tetragonal ruthenium dioxide [#136], diffusion of interstitial B, highest saddle point on the [001] migration path, B adjacent to 4 O
functional: r2SCAN meta-GGA
remark: run without spin, though r2SCAN would give the crystal moments
shortest B-O interatomic distance: 1.44 Å
shortest distance from B to any O site of the undistorted host lattice: 1.72 Å
B hop length: 1.03 Å